According to LDA, ThOTe (space group P4/nmm) has a formation energy per atom of -2.84 eV/atom.